Computed values

Crystal	Case	Theory	Remark	Result
β-Si3N4(0001) with 6.0 NH2/nm² and 6.0 NH/nm²	band of the bend of CH bonded to two C and Ru (the 4th highest in wavenumber of 4 such; 5 modes per cell) at the reacting site after the step N-H* + RuCp2 → N-Ru(C5H5)* + CpH, 1.5 nm² cell	PBEsol	not checked against measurements; the product may have lower forms; rough, from few k-points	IR band intensity per simulation cell (sum over both field directions parallel to the surface) 110 km/mol
clean Si0.25Ge0.75(001)-(2×1) surface	band of the Si-C stretch of CH3 bonded to Si (mixed with the wag of SiH2 bonded to C and Si; one mode per cell) at the reacting site after the step SiH3CH3(g) → SiH2CH3* + H* (at the two atoms of one dimer (bare Si and bare Si)), 2.5 nm² cell	rev-vdW-DF2	not checked against measurements; the product may have lower forms	absolute IR intensity A per cell (E-field perpendicular to the surface) 12 km/mol
HfO2(-111) (monoclinic, hydroxylated, terminal OH 2.3/nm², bridging OH 2.3/nm²)	band of the bend of OH bonded to two Hf (the 3rd highest in wavenumber of 3 such; one mode per cell) at the reacting site before the step O-H* + O-HfCl3* → (O)2HfCl2* + HCl (earlier: HfCl4 binds at O-H and loses Cl as HCl), 1.3 nm² cell	rev-vdW-DF2	not checked against measurements	absolute IR intensity A per cell (E-field perpendicular to the surface) 64 km/mol
OH-terminated α-cristobalite SiO2(101) with 4.9 single Si-OH groups per nm²	band of the bend of CH bonded to two C and Hf (the 5th highest in wavenumber of 5 such; 3 modes per cell) at the reacting site before the step O-Hf(C5H5)(OH)2* + H2O → O-Hf(OH)3* + CpH (earlier: HfCp(NMe2)3 binds at O-H and loses NMe2 as HNMe2, then H2O replaces the grafted group's NMe2 with OH, releasing HNMe2 (twice)), 1.6 nm² cell	PBEsol	not checked against measurements	absolute IR intensity A per cell (E-field perpendicular to the surface) 65 km/mol